Computed values

Bi4Co6O19 (space group R3) | r²SCAN+U | mean Bader charge (Bi): 2.12 e | mean Bader charge (Co): 1.68 e | mean Bader charge (O): -0.98 e
AgInLaPd (space group R3m, no. 160) | r2SCAN meta-GGA | mean Bader charge (La): 1.52 e | mean Bader charge (Pd): -0.93 e | mean Bader charge (Ag): -0.62 e | mean Bader charge (In): 0.04 e
MgNZr3 (space group Pm-3m, no. 221) | r2SCAN meta-GGA | mean Bader charge (Mg): 1.43 e | mean Bader charge (Zr): 0.28 e | mean Bader charge (N): -2.26 e
Cu2OZr4 (space group Fd-3m, no. 227) | r2SCAN meta-GGA | mean Bader charge (Zr): 1.05 e | mean Bader charge (Cu): -1.35 e | mean Bader charge (O): -1.50 e
MgTe8Ti4 (space group R-3m, no. 166) | r²SCAN+rVV10 | mean Bader charge (Mg): 1.64 e | mean Bader charge (Ti): 1.47 e | mean Bader charge (Te): -0.94 e
AcPdSbH (space group P3m1) | r2SCAN meta-GGA | mean Bader charge (Ac): 1.83 e | mean Bader charge (Pd): -0.66 e | mean Bader charge (Sb): -0.78 e | mean Bader charge (H): -0.39 e
As2La4Sb (space group Cmcm, no. 63) | r²SCAN+rVV10 | mean Bader charge (La): 1.38 e | mean Bader charge (Sb): -1.80 e | mean Bader charge (As): -1.85 e
Hf2NbRh (space group P4/mmm) | r2SCAN meta-GGA | mean Bader charge (Hf): 1.10 e | mean Bader charge (Nb): -0.56 e | mean Bader charge (Rh): -1.64 e